Task: estimate the DFT (PBEsol) result for a (110) thin film of GaCuY2 (around 7 angstroms thick, outermost gallium swapped out for aluminum).
Answer: average DOS within approximately ±0.2 eV of the Fermi level 0.735 states/eV per atom

Task: estimate the DFT (r2SCAN) result for the (110) facet of CuPtCo (I4mm) (11.3 Å slab) (remark: doubtful: it includes the strain energy of another functional's geometry).
Answer: surface energy γ 1.99 J m⁻²

Q: What does DFT (PBEsol) give for Ir substituting for Co (next to 4 Al and 4 Hf) in HfCo3Al2 (P-3m1) (1 in 18)?
A: The lattice constant a is 4.160 Å, the c-axis length is 10.22 Å, the mean dopant–neighbour distance over the 8 closest atoms is 2.621 Å and the ΔV_atom/V_atom is 1.221 %.

Q: What does r2SCAN+D3(BJ) give for a neutral H interstitial in Ca3Sb2S4Te2 (C2/m) (33-atom cell, from the pure elements)?
A: The formation energy is 1.74 eV.

Task: estimate the HSE03 result for a neutral native Au interstitial (Au_i) in Sn2Ni3Au2 (R-3m) (28-atom supercell).
Answer: average DOS within approximately ±0.4 eV of the Fermi level 0.337 states/eV per atom

Task: estimate the WC result for Si replacing As (Si_As) in AlB3P3As (Pm) (1/8 substitution) (remark: doubtful: it includes the strain energy of another functional's geometry).
Answer: energy of substitution 0.49 eV

Q: What does r2SCAN+SOC give for Zr replacing Y (Zr_Y) in Ga3Cu4PtY2 (P-4m2) (1/8 substitution) (remark: doubtful: it includes the strain energy of another functional's geometry)?
A: The energy of substitution is 0.89 eV.

Q: What does DFT (PBEsol) give for ZrScCo4Al2 (P4/mmm)?
A: The enthalpy of formation is -0.45 eV per atom.

Task: estimate the DFT (PBEsol) result for a neutral Ni vacancy (V_Ni) in Sn4Ni4Ca3 (I-43m) (supercell size: 33 atoms, reference: pure elements).
Answer: formation energy 0.88 eV

Q: What does hybrid DFT (HSE06) give for AlCo (P213)?
A: The calculated band gap E_g is 0.46 eV.
Experiment gives AlCo (Pm-3m) a band gap of 0 eV (metallic, no gap).

Q: What does DFT (PBEsol) give for neutral Xe in an interstitial position (Xe_i) in VInCaF6 (P312) (27-atom supercell)?
A: The net spin magnetic moment per cell is 6 Bohr magnetons and the maximum local spin moment is 1.645 Bohr magnetons.

Q: What does hybrid DFT (HSE06) give for the (101) facet of anti-rutile Ti2N (5.1 Å slab)?
A: The average DOS within approximately ±0.2 eV of the Fermi level is 0.658 states/eV per atom.

Task: estimate the r2SCAN+rVV10+SOC result for Cu12Sr (C2/m).
Answer: average DOS within approximately ±0.4 eV of the Fermi level 0.313 states/eV per atom

Q: What does MGGAC give for the (100) surface of ZrIrPtZn (I-4m2) (10.2 Å film)?
A: The average DOS within approximately ±0.2 eV of the Fermi level is 0.579 states/eV per atom.

Task: estimate the r2SCAN+SOC result for P substituting for Se (site 2 of 2) in Ti3S4Se2 (P3m1) (1 in 8).
Answer: average DOS within approximately ±0.4 eV of the Fermi level 0.222 states/eV per atom

Q: What does HISS+SOC give for a (110) film of ScAuZnAl (about 9 Å thick, with Hg for the outermost Zn)?
A: The calculated band gap E_g is 0.00 eV.